First-principles data

GGA-PBE predicts that Hf₃TiNb₂N₆ (C2/m) (ε_[001] = -3%, uniaxial) has a calculated energy gap of 0.00 eV.
GFN1-xTB (tight binding) predicts that TaV6N7 (R-3) has a volume per atom of 7.7 A^3/atom.
r²SCAN predicts that palladium (Pd) (at a pressure of 6 GPa) has a lattice constant a of 3.873 angstrom, a crystallographic density Dx of 12.17 g/cm^3, a mean nearest-neighbour distance of 2.739 angstrom, a shortest Pd nearest-neighbour distance of 2.739 angstrom, a maximum first-shell bond length around palladium of 2.739 angstrom and a volumetric strain of -2.913 %. Experiment gives Pd (cubic, Fm-3m) at ambient pressure a density of 12 g/cm³ (293 K). Experiment gives Pd (fcc, Fm-3m) at ambient pressure a = 3.882 Å (293 K).
PBE0@PBE predicts that B4 magnesium oxide (ε_[11̄00] = -0.8%, uniaxial) has a calculated minimum direct band gap of 5.834 eV. As measured, unstrained MgO (Fm-3m) has a band gap of 7.8 eV (direct).
PET-OMat-S (machine-learned potential) predicts that Au₂In₂Bi (P3m1) has a formation energy per atom of -0.12 eV per atom.
GGA-PBE gives MnFePt (Cm) a crystallographic density Dx of 12.74 g/cm^3, a mean nearest-neighbour distance of 2.534 angstrom, a lattice constant a of 4.677 angstrom, a b of 2.684 angstrom, a cell length c of 6.353 angstrom and an angle β between the conventional lattice vectors a and c of 91.35 deg.
MACE-MPA-0 (machine-learned potential) predicts that KAu₃O₂ (P3̄m1) (remark: doubtful: it relaxed to a cell whose proportions differ from the given one's by over 8%) has a volume per atom of 25.9 A^3/atom.
GGA-PBEsol predicts that CsY₂CAs (P4mm) (remark: doubtful) has a hole effective mass mh* harmonically averaged over directions of 0.592 m_e.